First-principles data

Calculations on the gas-phase reaction NbCl4(OMe) → NbCl4 + OMe with PBE0-D3(BJ) yield a Nb-O distance to the leaving ligand in the reactant of 1.835 Å, a total Wiberg-Mayer bond order to the leaving ligand of 1.15, a relaxed force constant of the bond that breaks of 441 N/m, a Bader charge on the leaving ligand in the reactant of -0.42 e and an electronic dissociation energy to unrelaxed fragments of 398 kJ/mol. With PBE0-D3(BJ), we obtain for the gas-phase reaction NbCl5(OMe2) → NbCl5 + Me2O a Nb-O distance to the leaving ligand in the reactant of 2.317 Å, a total Wiberg-Mayer bond order to the leaving ligand of 0.26, a relaxed force constant of the bond that breaks of 63 N/m, a Bader charge on the leaving ligand in the reactant of 0.06 e and an electronic dissociation energy to unrelaxed fragments of 115 kJ/mol.